Computed values

At the harmonic transition-state theory on RPBE//rev-vdW-DF2 level, I atom transfer from adsorbed WI2 to the Si-terminated (112) surface of tetragonal WSi2, leaving WI* shows a log10 of the forward rate coefficient in s⁻¹ at 200 °C of 9.9, a log10 of the forward rate coefficient in s⁻¹ at 300 °C of 10.4, a log10 of the forward rate coefficient in s⁻¹ at 400 °C of 10.7 and a log10 of the site-normalized backward rate constant in s⁻¹ at unit coverages, 300 °C of 8.0. At the harmonic transition-state theory on r2SCAN+rVV10//rev-vdW-DF2 level, cyclo[CCCH(O)CHCH](ads) + O(ads) → cyclo[CCCCH(O)CH](ads) + OH(ads) on Ru(10-15) (remark: the same calculation in rev-vdW-DF2 missed its lab check on barriers) shows a log10 of the site-normalized forward rate constant in s⁻¹ at unit coverages, 200 °C of -5.3, a log10 of the site-normalized forward rate constant in s⁻¹ at unit coverages, 300 °C of -2.0, a log10 of the site-normalized forward rate constant in s⁻¹ at unit coverages, 400 °C of 0.3 and a log10 of the site-normalized backward rate constant in s⁻¹ at unit coverages, 300 °C of 1.1. At the harmonic transition-state theory on rev-vdW-DF2 level, CH3NC(CH3)NCH2O* + O* → CH3NC(CH3)NCHO* + OH* on Cu(111) (remark: this method missed its lab check on barriers) shows a log10 of the site-normalized forward rate constant in s⁻¹ at unit coverages, 200 °C of 5.6, a log10 of the site-normalized forward rate constant in s⁻¹ at unit coverages, 300 °C of 6.9, a log10 of the site-normalized forward rate constant in s⁻¹ at unit coverages, 400 °C of 7.8 and a log10 of the site-normalized backward rate constant in s⁻¹ at unit coverages, 300 °C of -1.9. According to harmonic transition-state theory on r2SCAN+rVV10//rev-vdW-DF2, MoO2(CH3)I* + H* → MoO2I* + CH4* on Mo(321) (remark: the same calculation in rev-vdW-DF2 missed its lab check on barriers; only an estimate, as no saddle converged) has a log10 of the site-normalized forward rate constant in s⁻¹ at unit coverages, 200 °C of -2.1, a log10 of the site-normalized forward rate constant in s⁻¹ at unit coverages, 300 °C of 0.6, a log10 of the site-normalized forward rate constant in s⁻¹ at unit coverages, 400 °C of 2.6 and a log10 of the site-normalized backward rate constant in s⁻¹ at unit coverages, 300 °C of 5.9. According to harmonic transition-state theory on rev-vdW-DF2, the reaction CH2C* → CHC* + H* on Al-terminated θ-CuAl2(001) (remark: this method missed its lab check on barriers) has a log10 of the forward rate coefficient in s⁻¹ at 200 °C of -0.3, a log10 of the forward rate coefficient in s⁻¹ at 300 °C of 2.0 and a log10 of the forward rate coefficient in s⁻¹ at 400 °C of 3.7. At the harmonic transition-state theory on optB88-vdW//rev-vdW-DF2 level, the reaction hfac* + HI* → Hhfac* + I* on Rh(111) (Hhfac: hexafluoroacetylacetone (enol), hfac: hexafluoroacetylacetonate) (remark: the same calculation in rev-vdW-DF2 missed its lab check on barriers; a lower minimum lies just before the saddle) shows a log10 of the site-normalized forward rate constant in s⁻¹ at unit coverages, 200 °C of 12.7, a log10 of the site-normalized forward rate constant in s⁻¹ at unit coverages, 300 °C of 12.5 and a log10 of the site-normalized forward rate constant in s⁻¹ at unit coverages, 400 °C of 12.3. According to harmonic transition-state theory on RPBE//rev-vdW-DF2, the reaction HF* → F* + H* on Al/Ir-terminated IrAl(110) has a log10 of the forward rate coefficient in s⁻¹ at 200 °C of 12.1, a log10 of the forward rate coefficient in s⁻¹ at 300 °C of 12.1, a log10 of the forward rate coefficient in s⁻¹ at 400 °C of 12.1, a log10 of the site-normalized backward rate constant in s⁻¹ at unit coverages, 300 °C of 3.3 and a log10 γ at 300 °C, γ = reaction probability per gas-surface collision of -2.6. At the harmonic transition-state theory on optB88-vdW//rev-vdW-DF2 level, the reaction Ir(MeCp)* → Ir(cyclo[C(CH2)CHCHCHCH])* + H* on Ir(211) (remark: the same calculation in rev-vdW-DF2 missed its lab check on barriers) shows a log10 of the forward rate coefficient in s⁻¹ at 200 °C of 6.1, a log10 of the forward rate coefficient in s⁻¹ at 300 °C of 7.2, a log10 of the forward rate coefficient in s⁻¹ at 400 °C of 7.9 and a log10 of the site-normalized backward rate constant in s⁻¹ at unit coverages, 300 °C of 0.4. At the harmonic transition-state theory on rev-vdW-DF2 level, SiHF2* decomposition to SiHF* + F* on the Si termination of C49-TiSi2(021) in the a < c < b cell setting (remark: this method missed its lab check on barriers) shows a log10 of the forward rate coefficient in s⁻¹ at 200 °C of 5.1, a log10 of the forward rate coefficient in s⁻¹ at 300 °C of 6.4, a log10 of the forward rate coefficient in s⁻¹ at 400 °C of 7.4 and a log10 of the site-normalized backward rate constant in s⁻¹ at unit coverages, 300 °C of 7.4. At the harmonic transition-state theory on rev-vdW-DF2 level, SiN* → N* + Si* on Ni/Si-terminated NiSi(111) (remark: this method missed its lab check on barriers) shows a log10 of the forward rate coefficient in s⁻¹ at 200 °C of 4.4, a log10 of the forward rate coefficient in s⁻¹ at 300 °C of 5.9 and a log10 of the forward rate coefficient in s⁻¹ at 400 °C of 7.0. At the harmonic transition-state theory on rev-vdW-DF2 level, the Al(C2H5)Br2* → AlBr2* + C2H5* reaction on aluminum-terminated γ-TiAl(110) (remark: this method missed its lab check on barriers) shows a log10 of the forward rate coefficient in s⁻¹ at 200 °C of 9.3, a log10 of the forward rate coefficient in s⁻¹ at 300 °C of 9.8, a log10 of the forward rate coefficient in s⁻¹ at 400 °C of 10.2, a log10 of the site-normalized backward rate constant in s⁻¹ at unit coverages, 300 °C of 11.3 and a log10 γ at 300 °C, γ = reaction probability per gas-surface collision of 0.0. At the harmonic transition-state theory on r2SCAN+rVV10//rev-vdW-DF2 level, the reaction Si3H8* → SiH3SiH2* + SiH3* on Si-terminated tetragonal MoSi2(112) precovered with 16.9 Si per nm² (1.24 nm² cell) (remark: the same calculation in rev-vdW-DF2 missed its lab check on clean surfaces' barriers; the surface itself rearranges; the layer rearranges into a lower form than its reference; the layer has a lower arrangement that the search missed; counts from the reactant's rearranged layer) shows a log10 of the forward rate coefficient in s⁻¹ at 200 °C of 5.0, a log10 of the forward rate coefficient in s⁻¹ at 300 °C of 6.3, a log10 of the forward rate coefficient in s⁻¹ at 400 °C of 7.2 and a log10 of the site-normalized backward rate constant in s⁻¹ at unit coverages, 300 °C of -7.8. At the harmonic transition-state theory on rev-vdW-DF2 level, the dissociation of adsorbed Ni(CH2CHCH2) into adsorbed Ni(CH2CHCH) and H on Al/Ni-terminated NiAl(110) with 12.8 preadsorbed Al atoms per nm² (0.94 nm² cell) (remark: this method missed its lab check on clean surfaces' barriers; the barrier may be too high, as the path starts above the reactants' lowest state; the surface itself rearranges; the barrier may be too low, as DFT didn't follow the whole path) shows a log10 of the forward rate coefficient in s⁻¹ at 200 °C of -6.2, a log10 of the forward rate coefficient in s⁻¹ at 300 °C of -3.1, a log10 of the forward rate coefficient in s⁻¹ at 400 °C of -0.9 and a log10 of the site-normalized backward rate constant in s⁻¹ at unit coverages, 300 °C of 3.2. At the harmonic transition-state theory on RPBE//rev-vdW-DF2 level, the reaction TaCp(CO)* → Ta(CO)* + (Cp)* on N-terminated ε-TaN(10-11) (remark: no saddle, and the path may rise further) shows a log10 of the forward rate coefficient in s⁻¹ at 200 °C of -8.1, a log10 of the forward rate coefficient in s⁻¹ at 300 °C of -4.5, a log10 of the forward rate coefficient in s⁻¹ at 400 °C of -1.9 and a log10 of the site-normalized backward rate constant in s⁻¹ at unit coverages, 300 °C of 13.1. According to harmonic transition-state theory on r2SCAN+rVV10//rev-vdW-DF2, the surface reaction Al(C2H5)2(CH3O)_ads → Al(C2H5)(CH3O)_ads + C2H5_ads on Al3Ta(110), Al termination (remark: the same calculation in rev-vdW-DF2 missed its lab check on barriers; an earlier saddle may be higher; no saddle, and the path may rise further) has a log10 of the forward rate coefficient in s⁻¹ at 200 °C of 11.2, a log10 of the forward rate coefficient in s⁻¹ at 300 °C of 11.8, a log10 of the forward rate coefficient in s⁻¹ at 400 °C of 12.2, a log10 of the site-normalized backward rate constant in s⁻¹ at unit coverages, 300 °C of 13.1 and a log10 γ at 300 °C, γ = reaction probability per gas-surface collision of 0.0. According to harmonic transition-state theory on rev-vdW-DF2, the reaction Ti(NH2)CpCl3* → TiCp(NH)Cl3* + H* on N/Ti-terminated TiN(100) (remark: this method missed its lab check on barriers) has a log10 of the forward rate coefficient in s⁻¹ at 200 °C of 0.5, a log10 of the forward rate coefficient in s⁻¹ at 300 °C of 2.6, a log10 of the forward rate coefficient in s⁻¹ at 400 °C of 4.1 and a log10 of the site-normalized backward rate constant in s⁻¹ at unit coverages, 300 °C of 7.4. According to harmonic transition-state theory on rev-vdW-DF2, the reaction Si(CH3)(OC(CH3)(CHC(CH3)(O)))* → acac* + SiCH3* on Ni(111) (acac: acetylacetonate) (remark: this method missed its lab check on barriers; the saddle has no imaginary mode on a rigid slab) has a log10 of the forward rate coefficient in s⁻¹ at 200 °C of 5.4, a log10 of the forward rate coefficient in s⁻¹ at 300 °C of 6.7, a log10 of the forward rate coefficient in s⁻¹ at 400 °C of 7.6 and a log10 of the site-normalized backward rate constant in s⁻¹ at unit coverages, 300 °C of 9.0. According to harmonic transition-state theory on rev-vdW-DF2, the elementary step AlBrCl2* → AlCl2* + Br* at the Al/Sc-terminated (111) surface of Al3Sc (remark: this method missed its lab check on barriers) has a log10 of the forward rate coefficient in s⁻¹ at 200 °C of 11.7, a log10 of the forward rate coefficient in s⁻¹ at 300 °C of 11.8, a log10 of the forward rate coefficient in s⁻¹ at 400 °C of 12.0, a log10 of the site-normalized backward rate constant in s⁻¹ at unit coverages, 300 °C of 9.9 and a log10 γ at 300 °C, γ = reaction probability per gas-surface collision of 0.0. According to harmonic transition-state theory on optB88-vdW//rev-vdW-DF2, the reaction tmeda* → CH3N(CH2)CH2CH2N(CH3)CH3* + H* on Si-terminated CoSi2(111) (tmeda: tetramethylethylenediamine) (remark: the same calculation in rev-vdW-DF2 missed its lab check on barriers) has a log10 of the forward rate coefficient in s⁻¹ at 200 °C of -0.1, a log10 of the forward rate coefficient in s⁻¹ at 300 °C of 2.1, a log10 of the forward rate coefficient in s⁻¹ at 400 °C of 3.6, a log10 of the site-normalized backward rate constant in s⁻¹ at unit coverages, 300 °C of 4.9 and a log10 γ at 300 °C, γ = reaction probability per gas-surface collision of -3.1. According to harmonic transition-state theory on optB88-vdW//rev-vdW-DF2, the reaction CH3CH(O)CH2NC* → CH2CH(O)CH2NC* + H* on Ni-terminated δ-Ni2Si(100) (axes b < a < c) (remark: the same calculation in rev-vdW-DF2 missed its lab check on barriers) has a log10 of the forward rate coefficient in s⁻¹ at 200 °C of 3.3, a log10 of the forward rate coefficient in s⁻¹ at 300 °C of 5.0, a log10 of the forward rate coefficient in s⁻¹ at 400 °C of 6.3 and a log10 of the site-normalized backward rate constant in s⁻¹ at unit coverages, 300 °C of 9.2. At the harmonic transition-state theory on RPBE//rev-vdW-DF2 level, the reaction SiOC(CH3)(CHC(CH3)(O))* → acac* + Si* on Si-terminated IrSi(011) (axes b < a < c) (acac: acetylacetonate) shows a log10 of the forward rate coefficient in s⁻¹ at 200 °C of 8.6, a log10 of the forward rate coefficient in s⁻¹ at 300 °C of 9.4, a log10 of the forward rate coefficient in s⁻¹ at 400 °C of 9.9 and a log10 of the site-normalized backward rate constant in s⁻¹ at unit coverages, 300 °C of 13.1.